Computed values

An O atom (bonded to 1 In, 1 Ga and 1 Zn; 2.81 Å from the defect) at an O vacancy holding one H (charge -1; as H on metal; the missing O was bonded to 2 In, 1 Ga and 1 Zn; nearest metals Zn at 1.9 Å, In at 2.0 Å, In at 2.5 Å, Ga at 2.6 Å and Zn at 3.2 Å) in non-crystalline In–Ga–Zn oxide with [In]:[Ga]:[Zn] = 2:1:2 was studied in LAK on r2SCAN geometries (remark: such values missed their lab check; a learned potential made the glass; metals trap two of the electrons, and in HSE06 such forms are almost never as stable as charge +1), where its quadrupole coupling C_Q of ¹⁷O equals 4.49 MHz.

Within scalar-relativistic PBE0, the Li–Mg pair (neutral atoms, isolated) (pair energy minus the sum of the isolated-atom energies, lowest state found) (remark: not checked against measurements) is found to have an interaction energy (0.25 Å apart) of 587.3 eV, an interaction energy (0.3 Å apart) of 413.0 eV, an interaction energy (0.35 Å apart) of 308.8 eV, an interaction energy (0.4 Å apart) of 238.7 eV, an interaction energy (0.45 Å apart) of 184.9 eV and an interaction energy (0.5 Å apart) of 142.8 eV.

The reaction I* + H* → HI(g) (recombinative desorption) at facing atoms of two dimer rows (Si-I and Ge-H) on Si(001)-(2×1):H surface, apart from the reacting sites (in-plane supercell area 2.36 nm²) was studied in r2SCAN+rVV10 (remark: a state with two lone dangling bonds may have a lower, spin-polarized form), where its zero-point correction to the reaction energy (to the separated products) equals -0.09 eV.

Cu$_{i}$ in wurtzite BeO [P6$_{3}$mc] was studied in r2SCAN with HSE06 band edges (remark: a lower state may be missing; less sure for a partly filled d or f shell; the carriers may be the host's own; an unsure finite-size correction; a charge may not be stable; the host's gap may be too narrow), where its transition level above valence band (+3/+2) equals 0.73 eV and its transition level below conduction band (+3/+2) equals 8.84 eV.

aqueous Ge-O scission with HF$_{2}$⁻ as the etching species (GeCl$_{3}$-OGeH$_{3}$ cluster for GeO$_{2}$) (microsolvated by 3 extra waters, 1 mol/L etchant, associative route) was studied in LC-ωPBE-D3(BJ)/SMD//B3LYP-D4 (remark: this method missed its lab check; the change with temperature is unreliable; rough, as its top isn't a saddle), where its log10 of the Eyring rate per bond in s⁻¹ (80 °C, 1 mol/L of etchant) equals 5.4.

Within RPBE + Boltzmann transport, tetragonal Hf$_{2}$Si (hafnium silicide) [I4/mcm] (remark: the same calculation in r2SCAN missed its lab check) is found to have a phonon-limited resistivity at 373 K (along a) of 49.0 μΩ cm, a phonon-limited resistivity at 373 K (along c) of 18.4 μΩ cm and a phonon-limited resistivity at 373 K (averaged over directions) of 31.6 μΩ cm.

Li$_{Si}$ in orthorhombic TiSi$_{2}$ (titanium silicide) [Fddd] (chemical-potential range limited by precipitation of the pure elements or by vacancies forming spontaneously, without other compounds as competing phases) was studied in optB86b-vdW on r2SCAN geometries (remark: not checked against measurements), where its solution energy (Ti-rich, Li from bulk Li) equals 0.67 eV and its solution energy (Si-rich, Li from bulk Li) equals 1.49 eV.

The reaction C-H* + RuO4 → C-(RuO4·H)* on amorphous SiO2 with 4.1 Si-CH3 per nm² (1.45 nm² cell) was studied in HSE06-D3(BJ)//r2SCAN+rVV10 (remark: r2SCAN+rVV10 missed its lab check on barriers; a lower, reacted state exists; may include the release of crowding strain; one patch of a glass that a learned potential made; the slab may have a lower form), where its activation barrier (from the adsorbed state) equals 1.31 eV.

Within harmonic transition-state theory on optB88-vdW//rev-vdW-DF2, the reaction SiBr3CH3* → SiBr2CH3* + Br* on W(110) (remark: the same calculation in rev-vdW-DF2 missed its lab check on barriers) is found to have a log10 of the forward rate constant in s⁻¹ (200 °C) of 12.3, a log10 of the forward rate constant in s⁻¹ (300 °C) of 12.4, a log10 of the forward rate constant in s⁻¹ (400 °C) of 12.5, a log10 of the backward rate constant in s⁻¹ (300 °C, per site at unit coverages) of -9.9 and a log10 of the reaction probability per collision from the gas (300 °C) of 0.0.

Within r²SCAN, the (Na$_{Zn}$ + V$_{Zn}$) complex in B4 ZnO (most stable configuration on the diffusion path) (remark: the pair may not be bound; a rival form or path lies close; not checked against measurements) is found to have a lowest principal value of the elastic dipole (positive if it expands the crystal) (charge -3, Fermi level at the valence band top) of 5.3 eV, a middle principal value of the elastic dipole (positive if it expands the crystal) (charge -3, Fermi level at the valence band top) of 5.7 eV and a highest principal value of the elastic dipole (positive if it expands the crystal) (charge -3, Fermi level at the valence band top) of 5.8 eV.

polar orthorhombic (Pca21) HfO2 with Sc on 12.5% of the cation sites and compensating vacancies on 3.12% of the O sites ((001) film at -2% biaxial strain, one quasi-random Hf28Sc4O62 cell, single domain, axis 1 the long one and 3 along the polarization as counted from fluorite) was studied in LDA (remark: not checked against measurements), where its piezoelectric constant d33,f of a clamped film (along its normal) equals -1.45 pm/V.

A surface Hf atom (bonded to 6 O, and to O of the adsorbate; 1.6 Å below the adsorbate-free surface's top heavy atom; one of 2 alike) beside the adsorbed product of the step O-H* + MoO2Cl2 → O-MoO2Cl* + HCl on hydroxylated m-HfO$_{2}$($\bar{1}$11) slab with 2.3 singly coordinated and 2.3 bridge-bonded OH groups per nm² of surface (coverage 0.76 × 10¹⁴ cm⁻²) was studied in HSE06 ΔSCF on r2SCAN+rVV10 geometries (remark: its lab check passed, but had no case like this; its calibration, in a metal, may not carry over; the product may have lower forms; less sure for a transition metal in a compound), where its core-level Hf 4f7/2 binding energy (from the vacuum level of the adsorbate-free surface, calibrated to one measured line) equals 21.48 eV.

Within r²SCAN, Sr-doped tetragonal (P42/nmc) HfO$_{2}$ with Sr on 3.12% of cation sites and compensating vacancies on 1.56% of O sites (+3% biaxial strain relative to the polar phase's (111) plane, lowest-energy orientation for this phase, one Hf$_{31}$SrO$_{63}$ SQS cell) (remark: the same calculation in r2SCAN+rVV10 missed its lab check; the tetragonal cell is distorted, and is tetragonal only on average) is found to have a mean static permittivity (at fixed strain) of 25.5, a static permittivity normal to the film (at fixed strain, with its fourfold axis at about 55° to the film's normal) of 21.6, a lowest principal static permittivity (at fixed strain) of 20.6, a middle principal static permittivity (at fixed strain) of 26.0 and a highest principal static permittivity (at fixed strain) of 30.1.

The (Ge$_{Zr}$ + V$_{O}$) complex in monoclinic ZrO$_{2}$ (most stable geometry for each charge state) was studied in DD-r2SCAN (remark: not checked against measurements), where its lowest principal value of the elastic dipole (positive if it expands the crystal) (charge +2, Fermi level at the valence band top) equals -12.8 eV, its middle principal value of the elastic dipole (positive if it expands the crystal) (charge +2, Fermi level at the valence band top) equals -8.2 eV and its highest principal value of the elastic dipole (positive if it expands the crystal) (charge +2, Fermi level at the valence band top) equals 6.0 eV.

Within HSE06 on r2SCAN geometries, a Zn atom (bonded to 4 O; 3.45 Å from the defect) at interstitial H (charge -1; as H on metal; nearest metals Zn at 1.6 Å, Zn at 1.7 Å, Zn at 2.4 Å, Zn at 2.6 Å and Zn at 3.1 Å) in amorphous indium-zinc oxide (1:5 In:Zn) (remark: such values missed their lab check; a learned potential made the glass; usually not the lowest form at this charge) is found to have a quadrupole coupling C_Q of ⁶⁷Zn of -10.2 MHz.

Within ωB97M-V/C-PCM//B3LYP-D4, the aqueous cleavage of the Si-Si bond of SiH3-SiH3 (a cluster model of silicon) by F⁻ with NH4⁺ (3 additional explicit water molecules, 1 M preassociated etchant, associative pathway) (remark: this method missed its lab check; no saddle was found, so a constrained structure stands in for it) is found to have a Gibbs energy of the second transition state relative to the separated reactants (Si-Si breaks, 25 °C) of 85.3 kJ/mol and a Gibbs energy of the third transition state relative to the separated reactants (Si-O forms, 25 °C) of 91.1 kJ/mol.

Within ωB97M-V//ωB97X-D3(BJ), the appearance of F⁺ from gaseous MnF$_{2}$ under electron impact (co-products: MnF + 2 e⁻) (remark: not checked against measurements) is found to have a thermochemical threshold energy at 0 K of 23.01 eV.

the reaction CHNH2* → CNH2* + H* on Si-terminated TiSi(210) (axes b < c < a) was studied in harmonic transition-state theory on r2SCAN+rVV10//rev-vdW-DF2 (remark: the same calculation in rev-vdW-DF2 missed its lab check on barriers), where its log10 of the forward rate constant in s⁻¹ (200 °C) equals 3.5, its log10 of the forward rate constant in s⁻¹ (300 °C) equals 5.2, its log10 of the forward rate constant in s⁻¹ (400 °C) equals 6.4 and its log10 of the backward rate constant in s⁻¹ (300 °C, per site at unit coverages) equals 8.0.

the gas-phase reaction SnMe(NMe2)3 + H2O → SnMe(NMe2)2(OH) + HNMe2 was studied in ωB97M-V//PBE0-D3(BJ) (remark: not checked against measurements), where its reaction enthalpy at 298 K equals -27.7 kJ/mol, its Gibbs energy of reaction at 298 K and 1 bar equals -38 kJ/mol, its Gibbs energy of reaction at 500 K and 1 bar equals -46 kJ/mol and its Gibbs energy of reaction at 700 K and 1 bar equals -53 kJ/mol.

zb-AlN:Zn,Zr with Zn on 25% and Zr on 25% of cation sites (relaxed lattice parameters and positions (zero stress), one Al$_{24}$Zn$_{12}$Zr$_{12}$N$_{48}$ SQS, no configurational averaging) was studied in HSE06 on r2SCAN+rVV10 geometries (remark: not checked against measurements), where its energy relative to the wurtzite phase equals 69.4 meV per formula unit.

Within CCSD(T)//ωB97X-D3(BJ), the gas-phase dissociation CH2CHO → CH2=C=O + H (parent molecule: vinoxy radical) (remark: not checked against measurements) is found to have a bond dissociation energy at 0 K of 1.52 eV.

Within r2SCAN on r2SCAN+rVV10 geometries, a Cl atom (in Cl4Mo; bonded to Mo; one of 2 alike) of reacted MoCl5 (split into Cl4Mo (on Mo and O) and Cl (on Mo)) on (110) surface of molybdenum with a 2×1 superstructure of oxygen in threefold hollows at half-monolayer coverage (coverage 0.89 × 10¹⁴ cm⁻²) (remark: other products may be lower) is found to have a Bader charge of Cl (ground state) of -0.50 e, a Bader charge of Cl (with the core hole, counting its charge) of 0.04 e and an adsorbate's gain of Bader electrons with the core hole (which overstates the charge transfer) of 0.76.

Within HSE, Ba-doped polar orthorhombic Hf$_{0.75}$Zr$_{0.25}$O$_{2}$ (Pca2₁) with Ba on 3.12% of cation sites and charge-compensating vacancies on 1.56% of O sites (σ = 0, Hf$_{23}$Zr$_{8}$BaO$_{63}$ SQS (one configuration), monodomain, direction 1 = longest axis, direction 3 = +P defined from the fluorite structure) (remark: not checked against measurements) is found to have a piezoelectric constant d33 of -1.6 pm/V, a piezoelectric constant d31 of -4.1 pm/V, a piezoelectric constant d32 of -2.5 pm/V, a piezoelectric constant d15 of -4.2 pm/V, a piezoelectric constant d24 of 5.1 pm/V and a piezoelectric constant d33,f of a clamped film (along c) of -3.46 pm/V.

Within r2SCAN + spin-orbit coupling + Boltzmann transport with a constant relaxation time, orthorhombic LuSn$_{2}$ intermetallic [Cmcm] (DFT-r2SCAN optimised structure, c$_{0}$ < a$_{0}$ < b$_{0}$) (remark: the same calculation in r2SCAN missed its lab check on Hall coefficients for a constant mean free path; the mean Hall coefficient's sign depends on the scattering that is assumed) is found to have an ordinary weak-field Hall coefficient at 295 K (negative if electron-like) (field along a) of -0.956 ×10⁻¹⁰ m³/C, an ordinary weak-field Hall coefficient at 295 K (negative if electron-like) (field along b) of -0.935 ×10⁻¹⁰ m³/C, an ordinary weak-field Hall coefficient at 295 K (negative if electron-like) (field along c) of -1.48 ×10⁻¹⁰ m³/C and an ordinary weak-field Hall coefficient at 295 K (negative if electron-like) (averaged over directions) of -1.12 ×10⁻¹⁰ m³/C.

Within HSE06 on r2SCAN+rVV10 geometries, a substrate-free cubic CeO$_{2}$ film (Fm-3m fluorite phase, (100) orientation, 6 cation layers) (H$_{2}$O coverage of 4 per 29 Å² on each side) (remark: this method missed its lab check; some molecules are loosely bound and turn easily; sensitive to the arrangement of H; the k-mesh can miss a band edge) is found to have an ionisation energy (from the bulk band edge, mean of both faces) of 8.08 eV.

Within r²SCAN, carbon impurity at the CSL Σ9 (221)[1$\bar{1}$0] symmetric tilt boundary in fcc iridium (1 solute atom per 0.89 nm²) (remark: not checked against measurements) is found to have a free-surface segregation energy from an interstitial site in bulk Ir (negative if bound) (solute at its most stable site on either fracture surface) of -2.34 eV.

P$_{i}$ in hexagonal Ru [P6$_{3}$/mmc] was studied in PBEsol + defect scattering theory, where its residual resistivity in the dilute limit (averaged over directions) equals 7.14 μΩ cm per at.%.

Within r2SCAN on HSE06 geometries, Si$_{C}$ in 4H-SiC (4H polytype, charge +1, spin 1/2, on the quasi-cubic site of C, about C1 symmetry, nucleus: Si with 3 C at 1.85 to 1.87 Å and 1 Si at 2.22 Å, 2.22 Å from the atom with the most spin) (remark: the isotropic part lacks core polarization) is found to have an isotropic ²⁹Si hyperfine coupling a of -10.5 MHz and an axial ²⁹Si hyperfine coupling b (A∥ = a + 2b) of -15.7 MHz.

Within RPBE//rev-vdW-DF2, SiBr$_{2}$N(CH$_{3}$)$_{2}$* dissociation to N(CH$_{3}$)$_{2}$* + SiBr$_{2}$* on Mo$_{3}$Si(110)-Si is found to have an activation barrier from the adsorbed reactant of 0.55 eV.

Sr-doped polar orthorhombic Hf$_{0.5}$Zr$_{0.5}$O$_{2}$ (Pca2₁) with Sr on 6.25% of cation sites and charge-compensating vacancies on 3.12% of O sites (Hf$_{15}$Zr$_{15}$Sr$_{2}$O$_{62}$ SQS (one configuration), (111) film, in-plane strain +2% biaxial, single domain, long axis labelled 1, polarization axis labelled 3 with its sense taken from the fluorite parent) was studied in GGA-PBEsol (remark: not checked against measurements; the polar phase is strongly distorted; the atoms moved further after the cell was relaxed, which leaves some stress), where its elastic constant C11 equals 255 GPa, its elastic constant C22 equals 336 GPa, its elastic constant C33 equals 345 GPa, its elastic constant C23 equals 105 GPa, its elastic constant C13 equals 78 GPa and its elastic constant C12 equals 93 GPa.

Within scalar-relativistic CCSD(T), an isolated pair of neutral Ge and Cs atoms (lowest electronic state found, relative to the separate atoms) (remark: not checked against measurements) is found to have an interaction energy (1.3 Å apart) of 64.80 eV, an interaction energy (1.4 Å apart) of 45.06 eV, an interaction energy (1.5 Å apart) of 31.34 eV, an interaction energy (1.6 Å apart) of 21.78 eV, an interaction energy (1.8 Å apart) of 10.46 eV and an interaction energy (2 Å apart) of 4.908 eV.

Within GGA-PBEsol, wurtzite ZnO doped with 50% Mg on the cation sites ((0001)-oriented film at -1% biaxial strain, single Zn$_{24}$Mg$_{24}$O$_{48}$ special quasirandom structure, monodomain) (remark: not checked against measurements) is found to have an elastic constant C11 of 199 GPa, an elastic constant C12 of 116 GPa, an elastic constant C13 of 101 GPa, an elastic constant C33 of 197 GPa and an elastic constant C44 of 40 GPa.